First-principles data

RPBE on rescaled r2SCAN geometries predicts that cleavage through a sheet of W on Ti sites in the (100) plane of titanium nitride (space group No. 225) (1 W per 4 primitive 2D cells (2.79 nm⁻²), neutral cell, cleavage plane between layers 2.12 Å apart, both faces expose Ti and N) (remark: not checked against measurements) has a change in the relaxed work of separation per W atom (its segregation energy from the crystal to the new surface, negative if it embrittles) of -0.17 eV, a relative change in the relaxed work of separation (from the pure crystal's) of -3.6 % and a relaxed work of separation (both faces together) of 1.97 J/m².
LC-ωPBE-D3(BJ)/SMD//B3LYP-D4 with no outer waters gives the aqueous conversion of [ScBr(H2O)5]²⁺ (octahedral, singlet) to [ScBr(H2O)6]²⁺ (pentagonal bipyramidal, singlet) (balanced by liquid water) (remark: not checked against measurements) a standard Gibbs energy change at 25 °C of 15.9 kJ/mol.
rev-vdW-DF2//r2SCAN+rVV10 gives the etch step (*Ge)(*Si)(*SiH)Ge(OH) + H2O(g) → (*Si)(*SiH)Ge(OH)2 + *GeH (H2O breaking the Ge-Ge back bond) on Si0.5Ge0.5(100)-(2×1):H (one H per dimer atom) (Ge centre, starting bond lengths Ge–O 1.81 Å, Ge–Si 2.40 Å, Ge–Si 2.47 Å, Ge–Ge 2.45 Å, 2.45 Å bond cleaved, surface area per cell 1.22 nm²) (remark: not checked against measurements; one random arrangement of the alloy) an adsorption energy before reaction (negative if bound) of -0.46 eV and a reaction energy (from the separated reactants to the product) of 0.57 eV.
optB86b-vdW gives a parallel bilayer of MoSi2N4 in AbBcBbA AbBcBbA stacking (biaxial strain of +2%, stacking sequence read from the bottom up, capital letters denote anions) (remark: not checked against measurements) an energy relative to AbBcBbA BcCaCcB stacking of 65.99 meV per unit cell and an interlayer spacing between the facing atomic planes of 3.498 Å.
hybrid DFT (HSE06) gives a pair made of a Lu-on-Hf substitution and the Cu interstitial in monoclinic hafnium oxide (space group No. 14) (lowest formation energy configuration for each q) (remark: not checked against measurements) a change in formation energy at a hydrostatic volume change of -1.5% (charge 0) of 212 meV, a change in formation energy at a hydrostatic volume change of +1.5% (charge 0) of -212 meV, a change in formation energy at -2% biaxial strain in the (001) plane (charge 0) of 396 meV, a change in formation energy at +2% biaxial strain in the (001) plane (charge 0) of -401 meV, a change in formation energy at -1% strain under uniaxial stress along [100] (charge 0) of 70 meV and a change in formation energy at +1% strain under uniaxial stress along [100] (charge 0) of -71 meV.
ωB97M-V/SMD//B3LYP-D4 predicts that Sn–O bond cleavage in Sn(OH)2F-OSn(OH)3 (a cluster model of SnO2) by H3PO4 in aqueous solution (extra explicit waters: 3, etchant: 1 M, path: new group binds to the metal first) (remark: this method missed its lab check; rough, as its top isn't a saddle; the metal has fewer neighbors than in many solids, so may react far more easily than its film; the metal may hold too few waters; ωB97M-V's barriers on metals are below measured ones; forms with a further bridge, which can be much lower, were left out) has a gas-phase electronic part of the Gibbs energy barrier at 25 °C of 194.7 kJ/mol, a continuum solvation part of the Gibbs energy barrier at 25 °C of -121.4 kJ/mol, a zero-point part of the Gibbs energy barrier at 25 °C of -7.6 kJ/mol, a thermal enthalpy part of the Gibbs energy barrier at 25 °C of 0.4 kJ/mol and an entropic (-TΔS) part of the Gibbs energy barrier at 25 °C of -2.5 kJ/mol.
hybrid DFT (HSE06) predicts that a carbon dangling bond (three silicon neighbors) with added fluorine near the interface between SiO2 and the (11-20) face of 4H-SiC (0.9 Å into the 4H-SiC from interface 2) (remark: one site in one model; the site was built around H, so may be tight; a lower structure may be missing; not checked against measurements) has a binding energy (positive if bound) relative to a free F atom (charge 0 before and after) of 3.04 eV, a binding energy (positive if bound) relative to a free F atom (Fermi level at the VBM of 4H-SiC) of 3.04 eV and a binding energy (positive if bound) relative to a free F atom (Fermi level at mid-gap of 4H-SiC) of 3.04 eV.
DFT-PBEsol gives W/Cu(111) (single W adatom, 0.25 ML I) (remark: the same calculation in r2SCAN+rVV10 missed its lab check on metal adatoms; a lower site was missed; the adatom is only metastable, as it can enter the surface; the adatom is metastable, as it's lower once it enters or rearranges the surface; functionals disagree on its spin; the added element's arrangement is assumed) an adsorption energy from the free atom (negative if bound) of -5.250 eV.
DFT (r2SCAN) predicts that the O atom (of those within 4 Å) whose 1s level changes most at interstitial H (charge -1) in amorphous InGaZnO4 (cooled at 3 K/ps) (remark: such values missed their lab check; a learned potential made the glass; most sites include a lasting rearrangement of the glass; most sites probably have a lower form) has a size of the quadrupole coupling C_Q of ¹⁷O (mean over 31 sites) of 3.84 MHz, a size of the quadrupole coupling C_Q of ¹⁷O (lowest of 31 sites) of 1.99 MHz, a size of the quadrupole coupling C_Q of ¹⁷O (highest of 31 sites) of 5.96 MHz and a scatter (1σ) of the size of the quadrupole coupling C_Q of ¹⁷O (over 31 sites) of 1.12 MHz.
DD-PBE0 on HSE06 geometries predicts that a pair made of a Si-on-Zr substitution and a Si-on-Zr substitution in monoclinic zirconia (space group No. 14) (charge +1, spin 1/2, about C1 symmetry, nucleus: Zr with 7 O at 2.04 to 2.37 Å, 2.16 Å from the atom with the most spin) (remark: the isotropic part lacks core polarization) has an axial ⁹¹Zr hyperfine coupling b (A∥ = a + 2b) of -0.39 MHz.
HSE06 on r2SCAN geometries gives a Zn atom (bonded to 4 O; 3.74 Å from the defect) at an O vacancy (charge 0; the missing O was bonded to 1 Ga and 2 Zn; nearest metals Zn at 1.5 Å, Ga at 1.7 Å, Zn at 1.9 Å, Ga at 3.2 Å and In at 3.6 Å) in a-In–Ga–Zn–O with cation ratio In:Ga:Zn = 1:4:1 (remark: such values missed their lab check; a learned potential made the glass; includes a lasting rearrangement of the glass; the sign means little, as η is near 1) a quadrupole coupling C_Q of ⁶⁷Zn of -28.6 MHz.
r2SCAN ΔSCF on r2SCAN+rVV10 geometries gives a C atom (bonded to 3 H and C; one of 8 alike) of intact adsorbed Ta(NtBu)(NEt2)3 on bare Mo(110) (coverage 0.65 per nm²) (remark: not checked against measurements) an initial-state part of the C 1s shift (relative to C bonded to 3 H and C in gaseous Ta(NtBu)(NEt2)3, a weighted mean over 9 such atoms, after adding the adsorbate-free surface's work function) of 1.77 eV.
HSE06-D3(BJ)//r2SCAN+rVV10 gives the reaction O-AlMe(OiPr)* + NH3 → O-AlMe(NH2)* + iPrOH (co-reactant's ligand exchange; following O-H* + AlMe2(OiPr) → O-AlMe(OiPr)* + CH4; the grafted Al is bonded to one O and one OH of the surface) on (101) surface of α-cristobalite SiO2 with 4.9 Q³ silanols per nm² (simulation cell of area 1.63 nm²) a computed gap of the thin slab with its surface states (before the step) of 6.21 eV, a highest occupied level of the slab (before the step, relative to vacuum) of -7.51 eV, a lowest unoccupied level of the slab (before the step, relative to vacuum) of -1.30 eV and a computed gap of the thin slab with its surface states (at the transition state) of 6.40 eV.
r2SCAN-D4/SMD//B3LYP-D4 predicts that the aqueous cleavage of the Si-Br bond of Si(SiH3)3-Br (a cluster model of silicon after a halogen's etch) by F⁻ (2 further explicit waters, etchant at 1 mol/L, associative path) (remark: this method missed its lab check; the change with temperature is unreliable; rough, as its top isn't a saddle) has a log10 of the Eyring rate per bond in s⁻¹ (80 °C, 1 mol/L of etchant) of 7.5.
DFT (r2SCAN) predicts that Ge diffusion by exchange with a vacancy in ruthenium monosilicide (space group No. 221) (at a Si lattice site with a paired Si vacancy, rich limits bounded by the pure elements or by spontaneously forming vacancies, no competing compounds included) (remark: this method missed its lab check; diffusion in real samples may be far faster) has an activation energy of diffusion with equilibrium vacancies (Ru-rich) of 1.83 eV and an activation energy of diffusion with equilibrium vacancies (Si-rich) of 2.10 eV.
DD-r2SCAN + one-dimensional multiphonon theory with HSE06 coupling gives a Mo-on-Ti substitution in tetragonal strontium titanate (space group No. 140) (spin magnetic moments of 1 and 2 μB in charge states +1 and 0, respectively) (remark: the carrier changes its orbital on the way; depends on the cell's size; may include a distortion of the host itself; from an extrapolated curve; other routes probably dominate; such values missed their lab check badly, and real capture can be far faster) a direct multiphonon capture cross-section at 300 K (hole capture at charge 0) of 4.3e-23 cm².
DFT (r2SCAN) predicts that an N vacancy with added H and F near the interface of Si3N4 on the polar faces of GaN (1.2 Å into the amorphous Si3N4 from interface 1, the Ga face, (0001), of GaN against Si3N4) (remark: one site in one model; this method missed its lab check) has a Si-H bond length (charge state +1) of 1.451 Å, a harmonic Si-H stretch wavenumber (charge state +1) of 2461 cm-1, an anharmonic Si-H stretch wavenumber (charge state +1) of 2421 cm-1, a harmonic Si-D stretch wavenumber (charge state +1) of 1770 cm-1 and an anharmonic Si-D stretch wavenumber (charge state +1) of 1749 cm-1.
r2SCAN+rVV10 predicts that the band of the rock of NH2 bonded to Si (3 modes per cell) at the reacting site before the step N-H* + Si(nPr)Cl3 → N-Si(nPr)Cl2* + HCl on β-Si3N4(0001) with NH2 and NH coverages of 6.0 and 6.0 nm⁻² (simulation cell of 1.5 nm²) (remark: such values missed their lab check in r2SCAN+rVV10) has a harmonic wavenumber (intensity-weighted mean) of 875 cm-1 and a harmonic wavenumber with D in place of H of 696 cm-1.
DFT (r2SCAN) predicts that a Zn atom (bonded to 4 O; 3.76 Å from the defect) at an O vacancy holding one H (charge +1; as H on metal; the missing O was bonded to 2 In and 2 Zn; nearest metals Zn at 1.9 Å, In at 2.2 Å, In at 2.4 Å, Zn at 2.7 Å and Zn at 3.6 Å) in In-Zn-O in the amorphous phase (In:Zn at. ratio 1:5) (remark: not checked against measurements; a learned potential made the glass; without the cell's charged background, about 0.2 eV higher per unit of positive charge; with the core hole its sign may differ) has an initial-state Zn 1s binding-energy shift (relative to its element's mean in the defect-free film) of 0.05 eV and an initial-state Zn 1s binding-energy shift (relative to the same atom without the defect) of 0.08 eV.
r2SCAN-D4/SMD//B3LYP-D4 with 12 explicit outer waters gives the conversion of [MoO3(OH)]⁻ and C6H6O3 into [MoO3(C6H5O3)(H2O)]⁻ in water (ligand, in any protonation state: maltolate) (remark: not checked against measurements, and ωB97M-V/SMD's mean absolute error on binding constants is 2.5 log units) a log10 of the equilibrium constant at 25 °C of 2.8.
TASK gives interstitial O near the interface of amorphous Al2O3 on amorphous SiO2 (4.7 Å into the amorphous Al2O3 from interface 1, bonded to 2 Al + 1 O at charge +1, bonded to 3 Al at charge -2) (remark: one site in one model; shallow levels aren't counted; includes a wider rearrangement of the stack; the defect moves or rebonds away from this site; its depth differs with its charge) a stable charge with the Fermi level at the VBM of amorphous Al2O3 of 0.00 e and a stable charge with the Fermi level at the CBM of amorphous Al2O3 of -2 e.
r2SCAN-D4/SMD//B3LYP-D4 predicts that F⁻-induced rupture of the Si–Si bond in the model silicon cluster SiHF2-SiH3 in water with NH4⁺ present (with 3 extra water molecules treated explicitly, 1 mol L⁻¹ preassembled etchant, via an associative pathway) (remark: this method missed its lab check) has a Gibbs energy of the reactant complex relative to the separated reactants (25 °C) of 19.7 kJ/mol, a Gibbs energy of the first transition state relative to the separated reactants (Si-F forms and Si-O forms, 25 °C) of 52.4 kJ/mol, a Gibbs energy of the first intermediate relative to the separated reactants (adduct, 25 °C) of 15.3 kJ/mol, a Gibbs energy of the second transition state relative to the separated reactants (Si-Si breaks, 25 °C) of 53.2 kJ/mol, a Gibbs energy of the second intermediate relative to the separated reactants (with the bond broken and a new group on the center, 25 °C) of 29.2 kJ/mol and a Gibbs energy of the product complex relative to the separated reactants (25 °C) of -131.0 kJ/mol.
HISS gives the N interstitial in 3C-silicon carbide (spin magnetic moments of 1 and 0 μB in charge states 0 and -1, respectively) (remark: a lower electronic state was found; such values missed their lab check) a vertical photoionization energy (electron release from charge -1) of 1.10 eV and a vertical emission energy if radiative (hole capture at charge -1) of 1.65 eV.
ωB97X-D3(BJ) predicts that the transition state of the gas-phase protolysis Pt(CH3)2(cod) + HBr → Pt(CH3)(cod)Br + CH4 (singlet path; cod: 1,5-cyclooctadiene) has a Pt-C distance (breaking bond) of 2.19 Å, a Pt-C Mayer bond order (breaking bond) of 0.60, a H-Br distance (breaking bond) of 1.78 Å, a H-Br Mayer bond order (breaking bond) of 0.48, a Pt-Br distance (forming bond) of 3.23 Å and a Pt-Br Mayer bond order (forming bond) of 0.17.